DFT results

## K3Cd4F12 (space group #204)
r²SCAN results
plasma frequency ωp: 1.78 eV
rms Fermi velocity ⟨v_F²⟩^(1/2): 2.47 ×10⁵ m/s
ρλ: 38.9 ×10⁻¹⁶ Ω m²

## Mg2GaGe (space group #38)
r²SCAN results
plasma frequency ωp: 4.76 eV
rms Fermi velocity ⟨v_F²⟩^(1/2): 10.3 ×10⁵ m/s
ρλ: 23.2 ×10⁻¹⁶ Ω m²
smallest principal plasma frequency: 3.91 eV
ħω_p (max): 5.98 eV
product of bulk resistivity and mean free path (ρ0λ) along the optimal axis: 15.7 ×10⁻¹⁶ Ω m²

## LiAc6Si2S14 (space group #143)
r2SCAN+rVV10 results
plasma frequency ωp: 0.76 eV
rms Fermi velocity ⟨v_F²⟩^(1/2): 1.07 ×10⁵ m/s
ρλ: 100 ×10⁻¹⁶ Ω m²
smallest principal plasma frequency: 0.53 eV
ħω_p (max): 1.09 eV
product of bulk resistivity and mean free path (ρ0λ) along the optimal axis: 52.3 ×10⁻¹⁶ Ω m²

## PdPtCuGa (space group #47)
r²SCAN results
plasma frequency ωp: 4.48 eV
rms Fermi velocity ⟨v_F²⟩^(1/2): 8.05 ×10⁵ m/s
ρλ: 20.3 ×10⁻¹⁶ Ω m²
smallest principal plasma frequency: 3.62 eV
ħω_p (max): 5.58 eV
product of bulk resistivity and mean free path (ρ0λ) along the optimal axis: 13.8 ×10⁻¹⁶ Ω m²

## YPdPb (space group #189)
r²SCAN results
plasma frequency ωp: 3.03 eV
rms Fermi velocity ⟨v_F²⟩^(1/2): 5.01 ×10⁵ m/s
ρλ: 28.6 ×10⁻¹⁶ Ω m²
smallest principal plasma frequency: 1.74 eV
ħω_p (max): 4.63 eV
product of bulk resistivity and mean free path (ρ0λ) along the optimal axis: 13.4 ×10⁻¹⁶ Ω m²

## La8PtSe4S3 (space group #166)
r2SCAN+rVV10 results
plasma frequency ωp: 2.43 eV
rms Fermi velocity ⟨v_F²⟩^(1/2): 3.57 ×10⁵ m/s
ρλ: 33.1 ×10⁻¹⁶ Ω m²
smallest principal plasma frequency: 2.38 eV
ħω_p (max): 2.54 eV
product of bulk resistivity and mean free path (ρ0λ) along the optimal axis: 29.1 ×10⁻¹⁶ Ω m²

## HfTiMn2 (space group P4/mmm)
r²SCAN results
plasma frequency ωp: 5.57 eV
rms Fermi velocity ⟨v_F²⟩^(1/2): 4.17 ×10⁵ m/s
ρλ: 7.34 ×10⁻¹⁶ Ω m²
smallest principal plasma frequency: 5.48 eV
ħω_p (max): 5.62 eV
product of bulk resistivity and mean free path (ρ0λ) along the optimal axis: 6.91 ×10⁻¹⁶ Ω m²

## Y8GeTe4S3 (space group #166)
r2SCAN+rVV10 results
plasma frequency ωp: 3.07 eV
rms Fermi velocity ⟨v_F²⟩^(1/2): 4.77 ×10⁵ m/s
ρλ: 27.1 ×10⁻¹⁶ Ω m²
smallest principal plasma frequency: 2.04 eV
ħω_p (max): 3.48 eV
product of bulk resistivity and mean free path (ρ0λ) along the optimal axis: 21.6 ×10⁻¹⁶ Ω m²